Computed values

Compound  Space group  System  Theory  Density of states within about 0.2 eV of the Fermi level [states/eV per atom]
V4Mo5 (110)  I4/mmm  6.5 Å thick film  r2SCAN+SOC  1.096